DFT results

According to HISS, a Si dangling bond (backed by two Si and one Ge, a model of the Pb1 centre) with added Br near the interface of SiO2 on Si0.75Ge0.25(001) strained to Si (1.0 Å into the Si0.75Ge0.25 from interface 1) (remark: one site in one model; shallow levels aren't counted; a lower structure may be missing; its depth differs with its charge) has a stable charge across the gap of Si0.75Ge0.25 of 0.00 e.